First-principles data

According to PBEsol, CoCa8 in Fm-3m has a formation energy from the elements of 0.1 eV per atom.
According to r²SCAN, MgY2Ag in I-4m2 has a formation energy from the elements of -0.1 eV per atom.